Simulation summary

SbClF3 (Pm) was studied in r2SCAN with spin–orbit coupling, where its VB spin splitting equals 4 meV, its CB spin splitting equals 0.00 meV and its conduction-band spin-splitting constant α equals 0.06 eV Å.
Within r2SCAN+rVV10, CsCeHgS3 (Cmcm) is found to have a magnetic moment per atom of 0.00 μB/atom.